Calculated properties

MgCu2Cl6 (space group C2/m) | r2SCAN+rVV10 | ⟨d<sub>NN</sub>⟩ (Cu site, 6-fold coordination) 2.436 Å
VSe<sub>2</sub> (space group P-3m1, No. 164), spins ferromagnetic | AM05+SOC | computed bandgap 0.00 eV
KTaF6 (space group R-3m) | DD-r2SCANH | computed bandgap 12.46 eV
CdCu (space group P4/mmm) | RPA@r2SCAN (remark: doubtful: it includes the strain energy of another functional's geometry) | ΔH<sub>f</sub> 0.00 eV per atom